Compound  Symmetry  System  experiment  Method  Computed energy gap [eV]
KLaTl2I6  R3  -  -  evGW@r2SCAN  5.62
Y2AsN  P4/mmm  at 2.5 GPa  -  HSE12  0.00
MoRbTeO6  P312  -0.5% uniaxial strain along [0001]  -  HSE06  0.00
Sb2SnSe5  P1  -  -  SCAN+rVV10  1.45
vanadium disulfide (VS2)  R3m  -2.4% uniaxial strain along [1-100]  -  SCAN+rVV10  0.00
BiBa2KO  P4/mmm  -  -  HSE06  0.73
SrCO3  Imm2  on the lattice of BaCO3  -  r2SCAN  4.40
zinc-blende ZnS  F-43m  -  band gap 3.7 eV (zinc blende)  HSE06  3.39